Calculated properties

PET-MAD-S 1.6 (machine-learned potential) run on tetragonal Pb3Zn3S2Se4 [P4mm, #99] finished: lowest optical phonon at the zone centre (negative if imaginary) = -159.5 cm⁻¹